According to PBE, Sn5SiGe6 (space group P31m, no. 157) (-1% biaxial strain parallel to (0001)) has a lattice strain Δd/d0 of the (0001) planes of 0.454 %.
At the PBE level, AlGa3O6 (space group R3, no. 146) (-1.5% biaxial strain parallel to (0001)) shows a lattice strain Δd/d0 of the (0001) planes of 0.991 %.
At the PBE+D3(BJ) level, W2Mo2SSe7 (space group P3m1, no. 156) (-1.5% biaxial strain parallel to (0001)) shows a lattice strain Δd/d0 of the (0001) planes of 0.592 %.
At the PBEsol level, alpha-quartz GeO2 (space group P3221, no. 154) (+2% biaxial strain parallel to (0001)) shows a lattice strain Δd/d0 of the (0001) planes of -0.914 %.
According to PBE, InGa3Al2N6 (space group P3m1, no. 156) (-1.2% biaxial strain parallel to (0001)) has a lattice strain Δd/d0 of the (0001) planes of 0.605 %.
According to PBE+D3(BJ), Sn3SSe5 (space group P3m1) (+1% biaxial strain in the (0001) plane) has a lattice strain Δd/d0 of the (0001) planes of -1.134 %.
At the PBEsol level, Ge5Si9 (space group R3m, no. 160) (-1.5% biaxial strain parallel to (0001)) shows a lattice strain Δd/d0 of the (0001) planes of 0.663 %.
According to PBEsol, In2Al4N5P (space group P3m1, no. 156) (+0.5% biaxial strain parallel to (0001)) has a lattice strain Δd/d0 of the (0001) planes of -0.330 %.
At the PBEsol level, Sc2InAlN4 (space group R3m, no. 160) (+1.5% biaxial strain parallel to (0001)) shows a lattice strain Δd/d0 of the (0001) planes of -0.681 %.
According to PBE, WZ InAs (+1.5% biaxial strain parallel to (0001)) has a lattice strain Δd/d0 of the (0001) planes of -0.781 %.
At the PBEsol level, Cd2STe (space group P3m1, no. 156) (+4.5% biaxial strain parallel to (0001)) shows a lattice strain Δd/d0 of the (0001) planes of -3.757 %.
At the PBE level, GaInAsSb (space group P3m1, no. 156) (-0.75% biaxial strain parallel to (0001)) shows a lattice strain Δd/d0 of the (0001) planes of 0.375 %.
According to PBE+D3(BJ), 1T-TaSe2 (-0.75% biaxial strain parallel to (0001)) has a lattice strain Δd/d0 of the (0001) planes of 0.412 %.
At the PBEsol level, SrPtSb (space group P-6m2, no. 187) (+0.75% biaxial strain parallel to (0001)) shows a lattice strain Δd/d0 of the (0001) planes of -1.090 %.
At the PBE level, Zr2NCl (space group P-6m2) (-1.2% biaxial strain in the (0001) plane) shows a lattice strain Δd/d0 of the (0001) planes of 0.507 %.
At the LDA level, Ta2VN3 (space group P-6, no. 174) (-2.25% biaxial strain parallel to (0001)) shows a lattice strain Δd/d0 of the (0001) planes of 1.123 %.
At the PBEsol level, Zn2AsI (space group R3m) (+2% biaxial strain in the (0001) plane) shows a lattice strain Δd/d0 of the (0001) planes of -1.186 %.
According to rev-vdW-DF2, Sn8C7Ge (space group P3m1, no. 156) (+0.8% biaxial strain parallel to (0001)) has a lattice strain Δd/d0 of the (0001) planes of -0.336 %.
According to r2SCAN, Cd2Hg2SeTe3 (space group R3m, no. 160) (+1.5% biaxial strain parallel to (0001)) has a lattice strain Δd/d0 of the (0001) planes of -1.263 %.
At the PBEsol level, AlYO3 (space group P3m1) (-1% biaxial strain in the (0001) plane) shows a lattice strain Δd/d0 of the (0001) planes of 1.659 %.
According to PBE, IrAl (space group P3m1, no. 156) (-1% biaxial strain parallel to (0001)) has a lattice strain Δd/d0 of the (0001) planes of 0.635 %.
According to PBE, NaNdS2 (space group R-3m, no. 166) (-0.5% biaxial strain parallel to (0001)) has a lattice strain Δd/d0 of the (0001) planes of 0.399 %.
According to PBE+D3(BJ), BiSbSe2Te (space group R3m, no. 160) (-1.2% biaxial strain parallel to (0001)) has a lattice strain Δd/d0 of the (0001) planes of 1.311 %.
According to PBEsol, AlV (space group P-6m2, no. 187) (-0.75% biaxial strain parallel to (0001)) has a lattice strain Δd/d0 of the (0001) planes of 0.307 %.
At the PBE level, 2H-SiC (space group P63mc) (+0.75% biaxial strain in the (0001) plane) shows a lattice strain Δd/d0 of the (0001) planes of -0.134 %.
At the PBE+D3(BJ) level, TaSnSe4 (space group P-3m1, no. 164) (-1.5% biaxial strain parallel to (0001)) shows a lattice strain Δd/d0 of the (0001) planes of 0.846 %.
At the PBE+D3(BJ) level, MoSSe (space group P-6m2) (-0.75% biaxial strain in the (0001) plane) shows a lattice strain Δd/d0 of the (0001) planes of 0.283 %.
According to PBEsol, Ga2BAl3N6 (space group P31m, no. 157) (+2% biaxial strain parallel to (0001)) has a lattice strain Δd/d0 of the (0001) planes of -1.020 %.
According to PBE, LuBiAl2O6 (space group R3, no. 146) (+2.4% biaxial strain parallel to (0001)) has a lattice strain Δd/d0 of the (0001) planes of -1.302 %.
At the PBE+D3(BJ) level, Al2SeS (space group R3m, no. 160) (+2.4% biaxial strain parallel to (0001)) shows a lattice strain Δd/d0 of the (0001) planes of -1.368 %.
According to PBE+D3(BJ), MoSeTe (space group P-6m2, no. 187) (+1.5% biaxial strain parallel to (0001)) has a lattice strain Δd/d0 of the (0001) planes of -0.641 %.
According to PBEsol, InGa2P3 (space group P3m1, no. 156) (+1.5% biaxial strain parallel to (0001)) has a lattice strain Δd/d0 of the (0001) planes of -0.741 %.